Simulation summary

crystal  symmetry  method  result
Ti5Nb5Mo2  C2/m  DFT (PBEsol)  bulk modulus 161 GPa
Mn2Sn3O8  C2/m  hybrid DFT (HSE06)  largest spin moment on one atom 4.357 μB